formula	space group	functional	result
La2Pd4Ga3Sb	P-4m2	DFT-r2SCAN	reflectance (450 nm) 39 %; reflectance (550 nm) 58 %; reflectance (633 nm) 61 %; reflectance (650 nm) 61 %
orthorhombic intermetallic LaY2Rh	Cmcm	DFT-r2SCAN	volume 29.0 Å³/atom
Rb3Al2H9	P63/mmc	r2SCAN shifted to the HSE06 gap	refractive index at long wavelengths 1.67; electronic permittivity 2.80; refractive index at 589 nm 1.70; birefringence at long wavelengths 0.035; birefringence at 589 nm 0.039; Abbe number 30
weberite Na2CuGaF7	-	r2SCAN+U	energy above hull 6 meV/atom; density 3.85 g/cm³